First-principles data

formula, method, remark, barrier to interstitial diffusion of F along [310] [eV], barrier to interstitial diffusion of F along [-130] [eV]
F diffusion along the Σ5 (001) twist grain boundary in bcc Mo, r2SCAN, this method missed its lab check, 0.70, 0.70